First-principles data

| formula | symmetry | theory | magnetic moment [μB per atom] |
|---|---|---|---|
| O1-NiO₂ | P3̄m1, trigonal | r2SCAN+U | 0.00 |